{"compound": "Hf", "space_group": "P6_3/mmc, #194", "system": "H_i, most favorable position, H 4-fold coordinated by Hf", "method": "r2SCAN meta-GGA", "minimum H-Hf distance [angstrom]": 1.98, "shortest distance from H to any Hf site of the undistorted host lattice [angstrom]": 1.93}